DFT results

According to DFT (r2SCAN), niobium-doped α-Ga2O3 (R-3c), 3.12% Ga-site substitution, 1.3×10²¹ cm⁻³ (neutral dopants in a periodic supercell, undoped r2SCAN lattice parameters, without SOC) (remark: not checked against measurements; dopant states pin the Fermi level, so the carrier count is an estimate) has a mean energy of the 2nd-lowest spin-minority Nb d-like level in the CB above the VB edge of 6.29 eV, an E_bottom of the second-lowest minority-spin Nb d level in the CB measured from the VBM of 6.19 eV, a top of the second-lowest minority-channel Nb d-like state in the conduction band above the VB edge of 6.40 eV, an occupation of the second-lowest resonant Nb d level in the conduction band, spin-minority channel of 0.0 % and a Nb share of the second-lowest minority-spin Nb d level in the conduction band of 64 %.